Calculated properties

formula, case, method, remark, result
dissociative electron attachment to gas-phase OsOCl yielding Cl⁻ and OsO, -, ωB97M-V//ωB97X-D3(BJ), not checked against measurements; a ground state's spin is unsure; spin-contaminated; lacks the spin-orbit correction, 0 K thermochemical limit for the reaction 0.87 eV
hydroxyl-covered anatase TiO2(001) with a terminal OH density of 4.7 × 10¹⁴ cm⁻², "C atom (in C4H12N2Ti; bonded to 3 H and N; one of 4 alike) of the adsorbed product of the step O-H* + O-Ti(NMe2)3* → (O)2Ti(NMe2)2* + HNMe2 (earlier: Ti(NMe2)4 binds at O-H and loses NMe2 as HNMe2), adsorption density 0.78 nm⁻²", PBEsol ΔSCF on r²SCAN+rVV10 geometries, not checked against measurements; the real surface's full reconstruction is left out; the product may have lower forms, C 1s core-level shift with respect to C bound to 3 H and N in gaseous Ti(NMe2)4 0.07 eV